Simulation summary

Within DFT-r2SCAN, Be1 S5 Zn4 (space group I-4) is found to have a density of 3.89 g/cm³, an energy above competing phases of 9 meV/atom and a cohesive energy of 3.47 eV/atom.
In1 Na1 Sn2 (space group P212121) was studied in DFT-r2SCAN, where its density equals 5.19 g/cm³, its energy above competing phases equals 2 meV/atom and its cohesive energy equals 2.71 eV/atom.
Ba3 S7 Zr2 (space group I4/mmm) was studied in DFT-r2SCAN, where its density equals 4.20 g/cm³, its energy above competing phases equals 7 meV/atom and its cohesive energy equals 5.37 eV/atom.
Within DFT-r2SCAN, Bi2 Hf6 Ni1 (space group P-62m) is found to have a density of 13.39 g/cm³, an energy above competing phases of -56 meV/atom, a cohesive energy of 5.57 eV/atom and a states at Fermi level of 0.56 per eV per atom.